DFT results

DFT-PBE run on FeCo2Ni (space group P3m1, No. 156) finished: average volume per atom = 11 Å3/atom
DFT (LDA) run on cubic perovskite cesium calcium bromide finished: calculated electronic band gap = 4.1 eV
MACE-MPA-0 (machine-learned potential) run on ordered K0.5Li0.5BiO3 (space group R3, No. 146) finished: formation energy per atom = -1.3 eV atom⁻¹
DFT-PBEsol run on LaGdB12 (space group Fm-3m, No. 225), +2% uniaxial deformation along [110] finished: density of states within about 0.4 eV of the Fermi energy = 0.370 states/eV per atom, spin polarisation near the Fermi level = -68.97 %, maximum spin magnetic moment on a single atom = 6.618 Bohr magnetons, ΔE vs. the undeformed cell = 2.638 meV/atom, uniaxial stress (tension positive) = 4.287 GPa
HSE06@PBE run on sinoite (disilicon dinitride oxide), shear strain of +3% between the [001] and [100] directions finished: calculated electronic band gap = 6.4 eV
optB88-vdW run on ordered Ba0.5Sr0.5ZrO3 (space group P4/mmm, No. 123), shear strain of +1.8% between the [100] and [001] directions finished: harmonic mean of the directional hole effective masses = 1.219 m_0
DFT (LDA) run on LaYBr3Cl3 (space group P-6, No. 174) (remark: doubtful) finished: harmonic mean of the directional hole effective masses = 0.986 m_0
PET-OMAD-S (machine-learned potential) run on ordered TiPtSi0.5Ge0.5 (space group P-4m2, No. 115), -3.6% uniaxial deformation along [100] finished: ΔE vs. the undeformed cell = 12.26 meV/atom, uniaxial stress (tension positive) = -6.317 GPa
DFT-PBEsol run on rock-salt NbC (space group Fm-3m), -4.5% biaxial strain in the (111) plane, other dimensions held finished: density of states within about 0.2 eV of the Fermi energy = 0.331 states/eV per atom, average Fermi velocity = 8.633 10⁵ m/s, ΔE vs. the undeformed cell = 117.3 meV/atom, mean in-plane stress (negative in compression) = -41.81 GPa
optB88-vdW run on Zr3NbN4 (space group Cmmm, No. 65) finished: density of states within about 0.2 eV of the Fermi energy = 0.376 states/eV per atom
PBE+D3(BJ) run on scandium chloride (ScCl3) (space group R-3, No. 148), +4.5% equibiaxial strain in (0001), other strain components zero finished: calculated direct gap Eg,dir = 3.783 eV
DFT-PBEsol run on TiVMnFe (space group P4mm, No. 99), pressure: 2.5 GPa finished: average volume per atom = 12 Å3/atom
PET-OMat-S (machine-learned potential) run on ordered Nb0.5Ta0.5W (space group P2/m, No. 10), -2.4% equibiaxial strain in (001), other strain components zero finished: ΔE vs. the undeformed cell = 33.30 meV/atom, mean in-plane stress (negative in compression) = -13.88 GPa
SevenNet-l3i5 (machine-learned potential) run on ordered InTe0.5S0.5 (space group Fmmm, No. 69) finished: lowest zone-centre optic mode frequency (negative when imaginary) = -42.55 cm^-1
DFT (LDA) run on MoSe2, sheet, +0.75% biaxial strain in its plane finished: harmonic mean of the directional hole effective masses = 0.597 m_0
DFT-PBE run on NbMnB (space group P-62m, No. 189) (remark: doubtful) finished: density of states within about 0.2 eV of the Fermi energy = 0.413 states/eV per atom
MACE-MPA-0 (machine-learned potential) run on Mn3Cd3O8 (space group C2/m, No. 12), +1.5% uniaxial deformation along [010] finished: average volume per atom = 13 Å3/atom
DFT-PBE run on B3NSb2 (space group P3m1, No. 156) finished: density of states within about 0.4 eV of the Fermi energy = 0.179 states/eV per atom
DFT-PBEsol run on Si8C3Ge5 (space group Pm), at 8 GPa finished: average volume per atom = 16 Å3/atom
DFT-r2SCAN run on Zn3S2Se (space group P3m1, No. 156), +4.5% equibiaxial strain in (0001), other strain components zero finished: average nearest-neighbor distance ⟨dNN⟩ = 2.402 Å, minimum distance from Se to its nearest neighbors = 2.485 Å, longest Se–X distance (X = first-shell neighbor) = 2.489 Å
DFT-PBEsol run on titanium monosilicide (TiSi) (space group Cmmm, No. 65), +3% equibiaxial strain in (001), other strain components zero finished: lowest zone-centre optic mode frequency (negative when imaginary) = 129.5 cm^-1
DFT-PBEsol run on Sr2TiNbO6 (space group P4/mmm, No. 123), pressure: 9 GPa finished: density of states within about 0.2 eV of the Fermi energy = 0.183 states/eV per atom
DFT-r2SCAN run on Cs2PbSnF6 (space group P4/mmm, No. 123) finished: cell length a = 4.789 Å, cell length c = 9.549 Å, theoretical density = 5.351 g cm⁻³, average nearest-neighbor distance ⟨dNN⟩ = 2.570 Å
HSE06@PBE run on wurtzite AlSb (space group P63mc), +1.2% biaxial strain in the (0001) plane finished: calculated direct gap Eg,dir = 1.328 eV [measured: unstrained AlSb (F-43m): smallest direct gap = 2.2 eV (Gamma-point gap)]